First-principles data

1. SrCsH3 (Pm-3m): LAK ΔEf -0.51 eV atom⁻¹
2. SnCu2GeS6 (R3): PET-OMat-S (machine-learned potential) (remark: doubtful: it includes the strain energy of another functional's geometry) ΔEf -0.12 eV atom⁻¹
3. Mn3Sn3Se2Te4 (P3m1): DFT-r2SCAN (remark: doubtful: it includes the strain energy of another functional's geometry) ΔEf -0.32 eV atom⁻¹
4. TaHf4N4 (I4/m): DFT-HSE06 ΔEf -1.54 eV atom⁻¹